{"formula": "MgNiGe (magnesium nickel germanide)", "sg": "F-43m", "xc": "DFT-r2SCAN", "heat of formation [eV/atom]": -0.22}
{"formula": "Ac2MgSb4", "sg": "Pccm", "xc": "r²SCAN+rVV10", "heat of formation [eV/atom]": -0.95}
{"formula": "Li-Ga compound Li2Ga3", "sg": "R-3m", "xc": "DFT-r2SCAN", "heat of formation [eV/atom]": -0.20}
{"formula": "MnF (manganese fluoride)", "sg": "Cmcm", "xc": "r²SCAN+U", "heat of formation [eV/atom]": -1.79}